Relaxed structures from a DFT study of these cases:
- MoCl5 adsorbed on a full inhibitor layer of bis(dimethylamino)dimethylsilane (bound by SiMe2(NMe2)2 + H* → SiC4H12N* + C2H7N; 2.0 per nm²) on amorphous MoO3 with 4.1 OH per nm² (a model of molybdenum's native oxide)
- the reaction MoCl5 → MoCl4* + Cl* at a full inhibitor layer of bis(dimethylamino)dimethylsilane (bound by SiMe2(NMe2)2 + H* → SiC4H12N* + C2H7N; 2.0 per nm²) on amorphous MoO3 with 4.1 OH per nm² (a model of molybdenum's native oxide)
- the reaction O-H* + MoCl5 → O-MoCl4* + HCl at a full inhibitor layer of bis(dimethylamino)dimethylsilane (bound by SiMe2(NMe2)2 + H* → SiC4H12N* + C2H7N; 2.0 per nm²) on amorphous MoO3 with 4.1 OH per nm² (a model of molybdenum's native oxide)
- the reaction O-[C4H12NSi]* + MoCl5 → O-MoCl4* + [C4H12NSi]Cl at a full inhibitor layer of bis(dimethylamino)dimethylsilane (bound by SiMe2(NMe2)2 + H* → SiC4H12N* + C2H7N; 2.0 per nm²) on amorphous MoO3 with 4.1 OH per nm² (a model of molybdenum's native oxide)
- MoCl5 adsorbed on a full inhibitor layer of bis(dimethylamino)dimethylsilane (bound by SiMe2(NMe2)2 + H* → SiC4H12N* + C2H7N; 2.0 per nm²), less one molecule per cell, on amorphous MoO3 with 4.1 OH per nm² (a model of molybdenum's native oxide)
- the reaction O-H* + MoCl5 → O-MoCl4* + HCl at a full inhibitor layer of bis(dimethylamino)dimethylsilane (bound by SiMe2(NMe2)2 + H* → SiC4H12N* + C2H7N; 2.0 per nm²), less one molecule per cell, on amorphous MoO3 with 4.1 OH per nm² (a model of molybdenum's native oxide)
- the reaction MoCl5 → MoCl4* + Cl* at a full inhibitor layer of bis(dimethylamino)dimethylsilane (bound by SiMe2(NMe2)2 + H* → SiC4H12N* + C2H7N; 2.0 per nm²), less one molecule per cell, on amorphous MoO3 with 4.1 OH per nm² (a model of molybdenum's native oxide)
- the reaction O-[C4H12NSi]* + MoCl5 → O-MoCl4* + [C4H12NSi]Cl at a full inhibitor layer of bis(dimethylamino)dimethylsilane (bound by SiMe2(NMe2)2 + H* → SiC4H12N* + C2H7N; 2.0 per nm²), less one molecule per cell, on amorphous MoO3 with 4.1 OH per nm² (a model of molybdenum's native oxide)

They can include metastable forms and reference structures, such as a clean host or a free molecule. Learned potentials proposed many of the starting structures, and made any amorphous part.

A slab (C8Cl5H28Mo25N2O75Si2, net moment 1 μB), relaxed in r2SCAN+rVV10 with the first 43 atoms held:
145
Lattice="13 0 0 -6.5 11.2583 0 0 0 30" pbc="T T F"
O -2.151 4.494 6
O -0.95 9.185 7.229
O 8.567 1.091 7.396
Mo -2.117 4.834 7.626
O -1.539 6.527 7.747
O 6.435 5.624 7.984
O 9.152 5.327 8.115
O -0.499 4.087 8.322
O 10.257 3.019 8.43
O 5.813 8.746 8.506
O 2.169 2.164 8.592
O 3.189 4.625 8.637
Mo -1.074 8.255 8.609
O 0.763 7.199 8.722
Mo 8.963 1.84 8.828
O 2.924 8.847 8.979
O 7.749 3.328 9.081
Mo 7.602 5.463 9.164
O -2.623 8.65 9.317
O 4.824 2.537 9.488
Mo 2.947 3.269 9.6
O 0.022 9.267 9.84
O 9.829 0.616 9.915
O -0.38 1.605 9.937
O 7.693 7.056 9.885
Mo 1.635 8.255 9.87
Mo -0.291 3.282 9.985
O -5.095 9.765 10.029
O 7.378 1.193 10.089
Mo 6.277 8.704 10.109
O -2.503 11.09 10.23
Mo 6.331 2.698 10.397
O 1.331 3.843 10.587
O 6.424 4.612 10.554
O -1.199 6.78 10.633
O 5.244 7.024 10.683
O 5.21 9.742 10.908
Mo -3.538 9.984 10.949
O 9.081 5.018 10.977
O -1.529 3.874 11.064
O 2.178 7.141 11.236
O 3.85 4.557 11.278
O 2.118 9.838 11.312
O 3.05 2.073 11.462
Mo 9.001 0.26 11.618
O 9.07 2.455 11.669
Mo 4.929 5.75 11.875
O 5.999 2.475 12.062
O -2.647 8.645 12.08
Mo -1.511 7.229 12.244
Mo 9.668 4.024 12.283
O 7.195 8.282 12.291
O -4.096 10.925 12.313
O 10.329 0.216 12.614
O 7.562 0.546 12.91
O 0.117 7.663 12.887
O 6.162 5.165 13.042
O -2.205 5.806 12.988
O 0.919 2.077 13.103
O 3.914 6.641 13.09
Mo 2.801 1.725 13.153
Mo 1.98 6.934 13.192
O 4.604 0.781 13.494
O 11.085 3.115 13.493
O 8.587 4.325 13.624
O 1.478 5.403 13.681
O 3.384 3.121 13.885
Mo 6.264 1.236 13.985
Mo 7.207 8.332 14.037
Mo -0.555 2.2 14.231
O 11.963 0.583 14.639
O 6.533 2.928 14.635
O 2.14 7.95 14.569
O -4.504 9.32 14.6
O 7.489 6.641 14.718
O 5.702 9.002 14.663
Mo 6.837 4.828 14.895
H 2.893 9.359 14.918
O 2.354 0.731 14.963
O 3.352 10.21 15.138
O -1.907 7.971 15.263
O 6.444 0.312 15.386
H 0.11 6.65 15.437
O 5.355 5.177 15.579
O -0.105 2.963 15.671
H -1.825 10.523 15.734
H -1.195 5.501 15.776
H 0.687 9.188 16.036
Mo 4.893 10.327 16.137
C -0.302 5.977 16.182
O 7.869 4.642 16.423
H 0.423 5.203 16.431
O -2.444 10.219 16.414
Mo -4.373 10.948 16.399
O 6.846 10.604 16.455
H 2.559 6.456 16.676
Mo -2.47 8.082 16.862
O -3.402 6.661 17.079
C 0.849 9.297 17.11
O 10.956 0.502 17.162
O 4.687 9.078 17.238
H 1.829 9.762 17.239
O -4.207 9.058 17.315
N -0.671 6.754 17.405
H 0.105 9.985 17.514
H 8.024 8.495 17.561
O 2.29 0.743 17.689
C 2.323 6.606 17.731
Si 0.826 7.662 17.935
H 9.241 2.703 18.019
H -1.841 5.112 18.012
O 7.032 7.149 17.96
H -0.697 2.888 18.134
Mo 7.573 5.535 18.12
H 2.227 5.632 18.213
H 3.173 7.124 18.183
C -1.08 5.764 18.439
H 8.379 1.251 18.516
O 6.24 4.674 18.669
H -0.22 5.156 18.732
O -1.873 8.785 18.672
Si 10.842 1.053 18.774
C 9.203 1.917 18.78
H 0.253 1.642 18.911
C -0.698 2.175 18.959
H -1.479 6.265 19.317
O 8.823 5.313 19.463
Cl 5.775 0.144 19.602
H 8.976 2.38 19.742
H 3.268 9.214 19.81
H 5.708 9.317 19.771
H 6.514 10.889 19.785
N 4.41 10.984 19.832
H -0.741 2.719 19.906
H 9.278 6.065 19.914
Cl 0.63 7.945 20.004
H 2.323 10.709 19.955
C 3.251 10.219 20.25
C 5.664 10.333 20.18
Mo -1.816 9.482 20.307
Cl -3.743 10.584 20.587
Cl -2.856 7.473 21.173
H 3.234 10.101 21.34
H 5.781 10.268 21.268
Cl -0.8 9.644 22.352

A slab (C4Cl4H16Mo25NO75Si, net moment 1 μB), relaxed in r2SCAN+rVV10 with the first 43 atoms held:
126
Lattice="13 0 0 -6.5 11.2583 0 0 0 30" pbc="T T F"
O -2.151 4.494 6
O -0.95 9.185 7.229
O 8.567 1.091 7.396
Mo -2.117 4.834 7.626
O -1.539 6.527 7.747
O 6.435 5.624 7.984
O 9.152 5.327 8.115
O -0.499 4.087 8.322
O 10.257 3.019 8.43
O 5.813 8.746 8.506
O 2.169 2.164 8.592
O 3.189 4.625 8.637
Mo -1.074 8.255 8.609
O 0.763 7.199 8.722
Mo 8.963 1.84 8.828
O 2.924 8.847 8.979
O 7.749 3.328 9.081
Mo 7.602 5.463 9.164
O -2.623 8.65 9.317
O 4.824 2.537 9.488
Mo 2.947 3.269 9.6
O 0.022 9.267 9.84
O 9.829 0.616 9.915
O -0.38 1.605 9.937
O 7.693 7.056 9.885
Mo 1.635 8.255 9.87
Mo -0.291 3.282 9.985
O -5.095 9.765 10.029
O 7.378 1.193 10.089
Mo 6.277 8.704 10.109
O -2.503 11.09 10.23
Mo 6.331 2.698 10.397
O 1.331 3.843 10.587
O 6.424 4.612 10.554
O -1.199 6.78 10.633
O 5.244 7.024 10.683
O 5.21 9.742 10.908
Mo -3.538 9.984 10.949
O 9.081 5.018 10.977
O -1.529 3.874 11.064
O 2.178 7.141 11.236
O 3.85 4.557 11.278
O 2.118 9.838 11.312
O 3.019 2.08 11.475
Mo 9.04 0.251 11.633
O 9.098 2.431 11.648
Mo 4.907 5.767 11.89
O -2.73 8.564 12.005
O 6.019 2.49 12.068
Mo 9.689 4.011 12.258
Mo -1.542 7.193 12.255
O 7.087 8.241 12.302
O -4.078 10.927 12.321
O 10.335 0.171 12.678
O 0.094 7.719 12.827
O 7.59 0.559 12.902
O -2.121 5.669 12.911
O 6.138 5.172 13.1
O 3.906 6.68 13.073
Mo 2.805 1.735 13.169
Mo 1.966 7.151 13.207
O 0.924 2.01 13.256
O 4.64 0.817 13.465
O 11.071 2.996 13.487
O 8.6 4.322 13.589
O 3.382 3.144 13.881
Mo 6.293 1.241 13.978
O 1.525 5.737 14.006
Mo 7.184 8.366 14.033
O 2.236 8.417 14.324
Mo -0.573 2.23 14.365
O -4.484 9.372 14.445
O -2.128 7.74 14.518
O 6.571 2.917 14.642
O 5.737 9.113 14.717
O 7.486 6.69 14.756
Mo 6.902 4.84 14.874
O 2.539 0.727 15.031
O 11.993 0.662 15.005
H 2.999 9.508 15.17
O 6.461 0.272 15.368
O -0.164 3.215 15.672
O 5.504 5.115 15.74
O 3.484 10.194 15.707
H -1.385 10.543 15.745
O -2.155 9.991 16.006
Mo -2.133 7.91 16.213
O 8.142 4.589 16.26
O -0.124 7.744 16.274
Mo -4.068 10.75 16.295
Mo 5.153 10.259 16.425
O -5.842 10.511 16.528
O -2.698 6.381 16.75
O -3.835 8.679 16.879
Cl 2.723 6.743 16.997
H -4.403 8.071 17.427
O 5.22 8.886 17.384
O 2.83 0.309 17.708
O 11.39 0.295 17.685
Mo 0.779 7.571 17.798
Mo 8.545 5.147 18.026
O 8.044 6.774 18.262
H -0.254 2.765 18.469
H -2.042 5.209 18.638
Cl -1.377 8.436 18.712
H 1.033 1.602 18.761
O 10.178 4.66 18.812
Cl 1.785 9.325 18.777
O 7.499 4.212 18.946
Cl 0.414 5.708 19.028
C 0.09 1.986 19.155
Si 11.774 0.697 19.286
H 7.173 9.112 19.316
H -5.168 10.754 19.485
H 9.957 2.285 19.611
H 9.35 0.644 19.827
C 7.172 10.016 19.939
C 10.194 1.305 20.029
H 0.286 2.445 20.127
H 4.816 8.687 20.118
N 5.829 10.539 20.094
C 4.93 9.593 20.726
H -5.415 9.741 20.917
H 3.946 10.032 20.877
H 10.29 1.422 21.111
H 5.327 9.293 21.703
